| Crystal | Symmetry | System | Functional | Remark | Result |
|---|---|---|---|---|---|
| Na2MnNiO4 | P2/m | neutral Mn-on-Ni antisite, 32-atom cell | HSE03 | - | calculated widest gap in the density of states around E_F 0.841 eV; calculated ε(lowest unoccupied) − ε(highest occupied) 0.000 eV; total spin magnetic moment of the cell 23 μ_B; largest on-site spin moment 3.489 μ_B |
| BaBiO3 | R3 | neutral V_Ba (site 2 of 2), 30-atom cell | HSE06 | doubtful: the moment doesn't fit the electron count, so bands are partly filled on this k-mesh | calculated widest gap in the density of states around E_F 1.010 eV; calculated ε(lowest unoccupied) − ε(highest occupied) 0.000 eV; total spin magnetic moment of the cell 1 μ_B; largest on-site spin moment 0.123 μ_B |
| CdHg2ZnTe4 | P-42m | B substituting for Zn, 1 in 4 | HSE06 | - | calculated widest gap in the density of states around E_F 0.619 eV; calculated ε(lowest unoccupied) − ε(highest occupied) 0.000 eV |
| Ag2HgSnS2Te2 | Fmm2 | Au_Ag, 1 in 8 | r2SCAN0 | doubtful: the cells may differ in a second way, such as a distortion that only some of them made, so their differences needn't come from the stated change | calculated widest gap in the density of states around E_F 1.647 eV; calculated ε(lowest unoccupied) − ε(highest occupied) 1.647 eV |